DFT results

Calculations on Sn<sub>2</sub>SiS<sub>4</sub> (P-1) (NM calculation) with r2SCAN+rVV10 yield an E<sub>f</sub> of -0.6 eV atom⁻¹.